{"formula": "bilayer of GaSe-type GaInTe2 (Te-Ga-In-Te from the bottom) on GaSe-type GaInTe2 (Te-In-Ga-Te from the bottom) sliding from AbbA BaaB to AbbA CbbC stacking", "case": "sites lettered from the bottom, anions in capitals", "xc": "LDA", "remark": "not checked against measurements; the LDA lacks long-range dispersion", "interlayer binding energy (in AbbA CbbC stacking) [meV/Å²]": 11.19}
{"formula": "AbbA-BccB-CbbC-AccA-stacked 4-layer InSe", "case": "sites lettered from the bottom, anions in capitals", "xc": "rev-vdW-DF2", "remark": "not checked against measurements; sensitive to the choice of valence shells", "binding energy per interface between layers [meV/Å^2]": 15.75}